First-principles data

With r²SCAN, we obtain for the (001) surface of SrIrZn (space group Cmcm) a γ_surf of 0.80 J m-2.
Calculations on Ca23ZrW7PoO48 (space group P-1) with r2SCANh yield a calculated band-gap energy of 1.96 eV.
Calculations on RuSi2O6 (space group No. 136) with r²SCAN yield an atomic volume of 8.7 Å³ per atom.
Calculations on MgAl2TeSe3 (space group No. 8) with r2SCAN+rVV10 yield a magnetic moment of 0.00 μB/atom.
With r²SCAN, we obtain for ZnWN2 (space group No. 160) (elements: metals) a minimum anti-site pair energy of 6.18 eV.
Calculations on Mo2Ni3Si (space group P63/mmc) with r²SCAN yield a formation energy from the elements of -0.34 eV/atom.
With r2SCANh, we obtain for Li7Co(O2)8 (space group C2/m) a calculated band-gap energy of 0.00 eV.
With r²SCAN, we obtain for CsSr2Ir2Si7 (space group Cmcm) a shear modulus of 25 GPa and an elastic modulus of 61 GPa.
With HSE06, we obtain for Zn2Ta2NF11 (space group No. 123) an atomic volume of 16.0 Å³ per atom.
Calculations on a Cu2ZnSiTeSe3(001) slab (space group No. 8) with r²SCAN (remark: may be polar) yield a γ_surf of 0.87 J m-2.
Calculations on Ni6Sn5 (space group No. 15) with r²SCAN yield a mass per unit volume of 8.90 g cm⁻³, a decomposition energy ΔEd (compound minus competing phases) of -14 meV/atom, a cohesive energy (E_coh) of 4.25 eV/atom and a DOS at the Fermi level of 0.51 per eV per atom.
With r²SCAN, we obtain for a KCu4As2(0001) slab (space group No. 166) (slab: large) a r2SCAN Ead(CO) of -0.33 eV.
Calculations on Cs3SiB11H2 (space group C2/m) with r2SCAN+rVV10 yield a shear modulus of 29 GPa and an elastic modulus of 74 GPa.
With r2SCAN+U, we obtain for a CrVO4-type FeVO4(011) slab a γ_surf of 0.58 J m-2.
Calculations on η-Ti3N2 with r²SCAN yield a magnetic moment of 0.00 μB/atom.
Calculations on TiNbRh2 (space group No. 139) with r²SCAN yield a mass per unit volume of 9.44 g cm⁻³, a decomposition energy ΔEd (compound minus competing phases) of 92 meV/atom, a cohesive energy (E_coh) of 6.07 eV/atom and a DOS at the Fermi level of 0.97 per eV per atom.
With r²SCAN, we obtain for ScHfSi2 (space group No. 38) an atomic volume of 17.4 Å³ per atom.
Calculations on Ca3YO4 (space group Pm-3m) with r²SCAN yield a shear modulus of 88 GPa and an elastic modulus of 216 GPa.
Calculations on an AlIrTa2O8(001) slab (space group No. 3) with r²SCAN yield a γ_surf of 2.15 J m-2.
Calculations on a Mo3Si4(110) slab (space group No. 139) with r²SCAN yield a γ_surf of 2.18 J m-2.
With r²SCAN, we obtain for Ca4Ga7AlO16 (space group No. 6) a decomposition energy ΔEd (compound minus competing phases) of 14 meV/atom.
With r²SCAN, we obtain for Rb2SrV2O6 (space group I4/mmm) a shear modulus of 34 GPa and an elastic modulus of 88 GPa.
Calculations on LaY2AuO6 (space group No. 2) with r²SCAN yield a calculated band-gap energy of 2.18 eV.
Calculations on Re2BC (space group No. 164) (rich: C) with r²SCAN yield a γ (most stable face and termination, C-rich limit) of 3.59 J m-2 and a C-rich-limit work function ϕ of the energetically favoured termination of the easiest-to-form face of 5.19 eV.
With r²SCAN, we obtain for NaPt3AgB (space group No. 191) a magnetic moment of 0.00 μB/atom.
With HSE06, we obtain for Hg8Cd7PdO16 (space group P21/c) (no spin) a mass per unit volume of 8.66 g cm⁻³.
Calculations on Sc2BO2 (space group No. 166) with r²SCAN yield an atomic volume of 10.9 Å³ per atom.
With r²SCAN, we obtain for a SnGe25Si14(120) slab (space group No. 81) (remark: may be polar) a γ_surf of 1.34 J m-2.
Calculations on Cu7Ge (space group Fm-3m) with r²SCAN yield a calculated band-gap energy of 0.00 eV.
With r²SCAN, we obtain for Zr15N16 (space group P-1) a bulk elastic modulus of 247 GPa.
With r2SCAN+rVV10, we obtain for RaBa(O2)2 (space group No. 62) a magnetic moment of 0.00 μB/atom.
With r2SCAN+rVV10, we obtain for a neutral missing tellurium atom in Nd3SiTe2 (space group No. 71) (remark: 4f moments left out) a change in total supercell magnetisation on introducing a vacancy of 0.00 Bohr magnetons.